Computed values

Al2IrPt (Cmmm) / DFT (PBEsol) / Poisson's ratio (Hill average): 0.310 / longitudinal speed of sound in a polycrystal: 5.189 km/s / transverse speed of sound in a polycrystal: 2.723 km/s / elastic Debye temperature: 377.5 K
Zr3Te (Pm-3n) / DFT (PBEsol) / Poisson's ratio (Hill average): 0.363 / longitudinal speed of sound in a polycrystal: 4.422 km/s / transverse speed of sound in a polycrystal: 2.050 km/s / elastic Debye temperature: 248.2 K